B2 PdCu (space group Pm-3m), +2% uniaxial strain along [110], other dimensions held | DFT (LDA) | mean Fermi velocity 3.688 10⁵ m/s | energy relative to the unstrained cell 4.648 meV/atom | uniaxial stress, positive in tension 5.960 GPa
IrHg2 (space group P4/mmm) | DFT (PBEsol) (remark: doubtful) | mean Fermi velocity 7.123 10⁵ m/s
YAg<sub>2</sub>Sn (space group Fm-3m), on the lattice of YPd2Sn | optB88-vdW (remark: doubtful) | mean Fermi velocity 8.280 10⁵ m/s
AgAl (space group P-3m1) | DFT (r2SCAN) | mean Fermi velocity 8.705 10⁵ m/s
RuPtAgTa (space group F-43m) | AM05 | mean Fermi velocity 4.745 10⁵ m/s
NiCuAl<sub>2</sub> (space group R3m) | DFT (PBEsol) (remark: doubtful) | mean Fermi velocity 5.006 10⁵ m/s
AgIn<sub>3</sub> (space group P-6m2) | DFT (r2SCAN) (remark: doubtful) | mean Fermi velocity 11.26 10⁵ m/s
NbIr (space group Pmma), on the lattice of WIr | DFT (PBE) (remark: doubtful) | mean Fermi velocity 4.394 10⁵ m/s